First-principles data

bare (0001) face of ruthenium, H2O adsorbed on a full inhibitor layer of aniline (bound by aniline → C6H6N* + ½ H2; 1.9 per nm²), surface cell area 1.57 nm² by r2SCAN+rVV10 → shortest distance from the molecule's O to the surface's Ru 2.23 Å, shortest distance from the molecule's H to the surface's N 1.57 Å, elongation of the molecule's most stretched O-H bond on adsorption 8 %, net Bader charge of the adsorbed molecule 0.01 e